{"compound": "a-GaZnO (Ga:Zn = 2:1)", "system": "O atom (bonded to 1 Ga and 2 Zn at 1.80 to 1.92 Å), non-defective cell, melt-quench realization 6", "method": "r2SCAN meta-GGA", "remark": "such values missed their lab check; a learned potential made the glass", "quadrupole coupling C_Q of ¹⁷O [MHz]": 5.71, "field-gradient asymmetry η": 0.63}